Calculated properties

compound & symmetry & case & functional & mean density of states in a window of roughly ±0.4 eV centred on E_F [states/eV per atom] \\
\hline
TaMoS4 & P-6m2 & neutral Cu interstitial, 24-atom cell & rev-vdW-DF2 & 0.287 \\